{"compound": "a-InGaZnO (In:Ga:Zn = 2:2:1)", "system": "O atom (bonded to 2 In and 1 Ga; 3.21 Å from the defect) at interstitial H (charge -1; as a hydroxyl; nearest metals In at 2.6 Å, Ga at 2.7 Å, In at 2.8 Å, Ga at 2.8 Å and In at 2.8 Å)", "method": "r2SCAN", "remark": "not checked against measurements; a learned potential made the glass; metals trap two of the electrons, and in HSE06 such forms are almost never as stable as charge +1; includes a lasting rearrangement of the glass; without the cell's charged background, about 0.2 eV higher per unit of positive charge; with the core hole its sign may differ", "initial-state O 1s binding-energy shift (relative to its element's mean in the defect-free film) [eV]": 0.05, "initial-state O 1s binding-energy shift (relative to the same atom without the defect) [eV]": 0.21}
{"compound": "protonolysis reaction BBr2F(g) + HF(g) → BBrF2(g) + HBr(g)", "method": "PW6B95-D3(BJ)//ωB97X-D3(BJ)", "reaction enthalpy at 298 K [kJ/mol]": -77.5}
{"compound": "the reaction AlH(CH3)2Cl* + TiCl3* → Ti(CH3)Cl3* + AlH(CH3)Cl* on Al-terminated Al3Ti(110)", "method": "harmonic transition-state theory on rev-vdW-DF2", "remark": "this method missed its lab check on barriers; a lower path, on which other bonds change too, may exist", "log10 of the forward rate constant in s⁻¹ (200 °C, per site at unit coverages)": 3.2, "log10 of the forward rate constant in s⁻¹ (300 °C, per site at unit coverages)": 4.7, "log10 of the forward rate constant in s⁻¹ (400 °C, per site at unit coverages)": 5.8, "log10 of the backward rate constant in s⁻¹ (300 °C, per site at unit coverages)": 1.7}
{"compound": "diamond cubic Si", "space_group": "Fd-3m", "system": "Au on Si's site next to interstitial O, in its lowest form at each charge", "method": "HSE06", "relaxation volume (charge 0) [Å³]": 13.7, "slope of the formation energy with tensile biaxial strain in the (001) plane (charge 0, minimum over orientations) [meV/%]": -165, "slope of the formation energy with tensile biaxial strain in the (001) plane (charge 0, maximum over orientations) [meV/%]": 15, "slope of the formation energy with tensile strain under uniaxial stress along [110] (charge 0, minimum over orientations) [meV/%]": -142, "slope of the formation energy with tensile strain under uniaxial stress along [110] (charge 0, maximum over orientations) [meV/%]": 7}
{"compound": "bare hexagonal La2O3(0001)", "system": "F atom (in F4S; bonded to S; F-S 1.63 Å) of reacted SF6 (split into F4S (on La) and 2 × F (on La)), coverage 0.83 per nm²", "method": "r2SCAN ΔSCF on r2SCAN+rVV10 geometries", "remark": "not checked against measurements; other products may be lower", "initial-state part of the F 1s shift (relative to F bonded to S in gaseous SF6) [eV]": -1.25}
{"compound": "w-AlN", "system": "V_{Al}–Zr_{Al} center, charge 0, spin 1, about Cs symmetry, nucleus: N with 4 Al at 1.88 to 1.90 Å, 2.91 Å from the atom with the most spin, mean of 2 alike", "method": "HSE06", "isotropic ¹⁴N hyperfine coupling a [MHz]": 1.88, "axial ¹⁴N hyperfine coupling b (A∥ = a + 2b) [MHz]": 0.98, "quadrupole coupling eQVzz/h of ¹⁴N [MHz]": -0.06, "net spin on the atom (in its Voronoi cell) [electrons]": 0.032, "net s spin on the atom (in its PAW sphere) [electrons]": 0.002, "net p spin on the atom (in its PAW sphere) [electrons]": 0.024}
{"compound": "clean Ru(0001)", "system": "C atom (bonded to 3 H and Pt; one of 3 alike) of intact adsorbed Pt(MeCp)Me3, 0.99 nm⁻² coverage", "method": "r2SCAN ΔSCF on r2SCAN+rVV10 geometries", "remark": "its lab check passed, but had no case like this; partly dissociated, with a bond stretched by over 18%; at best metastable, as a reacted form is lower", "core-level C 1s binding energy (from the Fermi level, calibrated to one measured line) [eV]": 283.26}
{"compound": "reaction MoCp(CO)2(NO)* → MoCp(CO)2* + NO* on Mo(110) precovered with 6.8 O per nm²", "system": "cell cross-section 1.75 nm^2", "method": "r2SCAN+rVV10//rev-vdW-DF2", "remark": "the same calculation in rev-vdW-DF2 missed its lab check on clean surfaces' barriers; only an estimate, as no saddle converged", "energy of the transition state relative to the gas-phase reactant [eV]": -5.14, "energy of the transition state less that on the clean surface, both relative to the gas [eV]": 1.12}
{"compound": "wz-AlN:Ca,Ti with 16.7% Ca and 16.7% Ti as percentages of all cation sites", "system": "(0001)-oriented film at -2% epitaxial strain, biaxial, one Al32Ca8Ti8N48 special quasirandom structure, uniform switching through the hexagonal layered (h-BN-type) phase", "method": "r2SCAN+rVV10", "remark": "not checked against measurements", "switching barrier [meV per formula unit]": 479.7, "energy of the reversed state relative to the start, with the dopants left in place [meV per formula unit]": -6.0, "spontaneous polarization (half the charge switched along c) [μC/cm²]": 129.1}
{"compound": "α-cristobalite SiO2(101) with 4.9 single silanols per nm²", "system": "band of the O-H stretch of OH bonded to Hf (the lower in wavenumber of 2 such; one mode per cell) at the reacting site before the step O-HfCl(OH)2* + H2O → O-Hf(OH)3* + HCl (earlier: HfCl4 binds at O-H and loses Cl as HCl, then H2O replaces the grafted group's Cl with OH, releasing HCl (twice)), 1.6 nm² cell", "method": "r2SCAN+rVV10", "remark": "not checked against measurements", "infrared intensity (per cell, field normal to the surface) [km/mol]": 22}
{"compound": "a-InGaZnO (In:Ga:Zn = 1:3:6)", "system": "Zn atom (bonded to 3 O and 1 H; to 5 O without the defect; 1.73 Å from the defect) at an O vacancy holding one H (charge -1; as H on metal; the missing O was bonded to 1 Ga and 3 Zn; nearest metals Zn at 1.9 Å, Zn at 2.0 Å, Ga at 2.1 Å, Zn at 2.7 Å and Ga at 2.8 Å)", "method": "r2SCAN", "remark": "such values missed their lab check; a learned potential made the glass; metals trap two of the electrons, and in HSE06 such forms are almost never as stable as charge +1", "quadrupole coupling C_Q of ⁶⁷Zn [MHz]": -20.9, "field-gradient asymmetry η": 0.38}
{"compound": "a free-standing (110) film of 6 cation layers cut from rutile (P42/mnm) TiO2", "system": "2×1 cell, bare, doped with 1 Sr for Ti and 1 O vacancy per 38 Å² cell, dopants in the middle layers", "method": "one-shot HSE06 on r2SCAN+rVV10 orbitals and geometries", "remark": "not checked against measurements; the k-mesh can miss a band edge", "ionisation energy (face with the higher vacuum level) [eV]": 8.48, "ionisation energy (face with the lower vacuum level) [eV]": 7.96}